## ZrNiB4 (space group Cmmm), Co substituting for Ni, 1 in 4
MS-PBEl results
remark: doubtful: it includes the strain energy of another functional's geometry
substitution energy: -0.4 eV

## CaSnO3 (space group R-3), point defect Nb_Sn, 1/8 substitution
r²SCAN+rVV10 results
substitution energy: -2.2 eV

## triclinic CuWO4 (space group P-1), point defect Ca_W, 1/4 substitution
DFT-PBEsol results
remark: not the ground state
substitution energy: 4.2 eV

## SrCaBi6 (space group P4/mmm), point defect Y_Sr, 1/4 substitution
DFT-r2SCAN results
substitution energy: 0.4 eV

## Ba4PdP2 (space group I-42d), point defect Co_Pd, 1/4 substitution
DFT-HSE06 results
remark: doubtful: it includes the strain energy of another functional's geometry
substitution energy: 2.3 eV

## La3Pd2Si2N3 (space group I4/mmm), point defect Ga_Si, 1/10 substitution
DFT-PBEsol results
substitution energy: 0.9 eV

## Ga2S2Se (space group I41md), Hg substituting for Ga, 1 in 12
DFT-r2SCAN results
substitution energy: 2.6 eV

## Pt7Pd (space group Fm-3m), point defect Au_Pt (next to 12 Pt), 1/28 substitution
DFT-r2SCAN results
substitution energy: 0.4 eV

## CaMg8 (space group I4/mmm), point defect Li_Mg (next to 1 Ca and 11 Mg), 1/24 substitution
optPBE-vdW results
substitution energy: 0.0 eV

## Au7Ag2 (space group P-31m), point defect Zn_Au (next to 6 Ag and 6 Au), 1/21 substitution
DFT-r2SCAN results
remark: doubtful
substitution energy: -0.1 eV

## Cd3ZnSSe3 (space group Amm2), point defect Cu_Zn, 1/4 substitution
DFT-HSE06 results
substitution energy: 2.1 eV

## orthorhombic FeSi2, point defect Ir_Fe (site 1 of 2), 1/8 substitution
DFT-PBEsol results
substitution energy: 0.4 eV

## In2Al3P5 (space group C2), point defect Cd_In, 1/6 substitution
optB88-vdW results
remark: doubtful: it includes the strain energy of another functional's geometry
substitution energy: 1.1 eV

## MnPd9Au2 (space group P4/mmm), point defect Cu_Au, 1/4 substitution
DFT-PBEsol results
substitution energy: 0.1 eV

## Zr3Se2Te4 (space group P-3m1), point defect Bi_Se, 1/8 substitution
rVV10 results
substitution energy: 2.3 eV

## 8H-ZnS (space group P63mc), I substituting for S (site 1 of 4), 1 in 32
DFT-r2SCAN results
substitution energy: 2.9 eV

## Ga2Te5 (space group I4/m), point defect Ir_Ga, 1/8 substitution
DFT-PBEsol results
substitution energy: 1.7 eV

## C11b MoGe2, point defect Nb_Ge, 1/18 substitution
DFT-PBEsol results
substitution energy: 1.5 eV

## Hf2Pd9Sn (space group P4/mmm), point defect Zr_Hf, 1/4 substitution
r²SCAN+SOC results
remark: doubtful: it includes the strain energy of another functional's geometry
substitution energy: 0.2 eV

## tungstenite (WS2) (space group P63/mmc), point defect Li_W, 1/8 substitution
rev-vdW-DF2 results
remark: doubtful
substitution energy: 3.9 eV

## PdAgTl2Cl6 (space group Fm-3m), point defect Zn_Tl, 1/8 substitution
DFT-r2SCAN results
substitution energy: 3.1 eV

## Zr3Co4Ge4 (space group C2/m), point defect Fe_Co, 1/12 substitution
MACE-MPA-0 (machine-learned potential) results
substitution energy: 0.3 eV

## Cs2SnCl2At2 (space group I4/mmm), Br substituting for Cl, 1 in 10
DFT-r2SCAN results
substitution energy: 0.3 eV

## Zr6RuBi2 (space group P31m), point defect Ta_Zr (13-fold site), 1/18 substitution
DFT-HSE06 results
remark: doubtful: the cell isn't fully relaxed
substitution energy: 1.4 eV

## Ru2RhCoAl4 (space group R3m), Fe substituting for Ru (8-fold site), 1 in 8
DFT-PBEsol results
substitution energy: 0.8 eV

## Rb2PdN2O4Cl2 (space group Cmce), point defect S_O, 1/16 substitution
DFT-PBEsol results
substitution energy: 2.0 eV

## triclinic BiTaO4, point defect Ge_Ta (site 1 of 2), 1/4 substitution
DFT-PBEsol results
substitution energy: 6.1 eV

## CdHgTe2 (space group I-42d), point defect Pb_Cd, 1/8 substitution
r²SCAN+rVV10 results
remark: doubtful
substitution energy: 0.9 eV

## TiNi3Ge2 (space group P63/mmc), point defect Sn_Ge, 1/12 substitution
PET-OMat-S (machine-learned potential) results
substitution energy: 0.7 eV

## Zr2TiSnS8 (space group P2/m), point defect Te_S (site 2 of 4), 1/16 substitution
rev-vdW-DF2 results
remark: doubtful: it includes the strain energy of another functional's geometry
substitution energy: 1.3 eV

## CdZnSi2As4 (space group I-4), point defect Ag_Cd, 1/5 substitution
DFT-PBEsol results
substitution energy: 1.0 eV

## Ti2Ni-type Hf2Pt, point defect Ti_Hf (14-fold site), 1/16 substitution
DFT-PBEsol results
substitution energy: 0.2 eV